DFT results

TaMoS2Se2, sheet / MS2 / density of states within about 0.2 eV of the Fermi energy: 0.521 states/eV per atom